With BEEF-vdW, we obtain for IrSi (space group P21/c) (+1.2% biaxial strain in the (001) plane) a N(E) within ~0.2 eV of EF of 0.098 states/eV per atom, a strain energy per atom of 4.307 meV atom⁻¹ and an average in-plane normal stress (+ tensile, − compressive) of 4.091 GPa. With MS-PBEl, we obtain for AgCu2AlTe4 (space group I-42m) a N(E) within ~0.2 eV of EF of 0.634 states/eV per atom.